According to SCAN, Cd2Al4S7O (space group R3m) (remark: doubtful: it includes the strain energy of another functional's geometry) has an energy of mixing from CdAl2O4 and CdAl2S4 in the Fd-3m structure of 91.20 meV/atom.